Computed values

amorphous HfO2 with 6.7 OH groups/nm², surface Hf atom (bonded to 6 O, and to Cl of the adsorbate; 3.2 Å below the adsorbate-free surface's top heavy atom) beside intact adsorbed TiCl4, coverage 0.84 per nm² by r2SCAN ΔSCF on r2SCAN+rVV10 geometries (remark: its lab check passed, but had no case like this; one small patch, and a learned potential made the glass; a bond of the surface opens; less sure for a transition metal in a compound) -> core-level Hf 4f7/2 binding-energy shift (relative to the substrate's own line) 0.75 eV, initial-state part of the Hf 4f7/2 shift (relative to the substrate's own line) 0.71 eV, final-state (screening) part of the Hf 4f7/2 shift (relative to the substrate's own line) 0.04 eV